Simulation summary

When ilmenite-type MgGeO₃ is calculated with Kwant, on bands from HSE06 with spin-orbit coupling (remark: or less, for an indirect gap, without phonons), the peak forward tunneling current density is -6 log₁₀ of A/cm² and the tunnel current density J_tun at a reverse voltage of 0.3 V is -6 log₁₀ of A/cm². We ran Kwant, on bands from HSE06 with spin-orbit coupling on defect chalcopyrite ZnGa₂Se₄ and found that its peak forward tunneling current density is 1 log₁₀ of A/cm², its tunneling resistance-area product (RA) at zero bias is -2.53 log₁₀ of Ω cm² and its tunnel current density J_tun at a reverse voltage of 0.3 V is 2.7 log₁₀ of A/cm².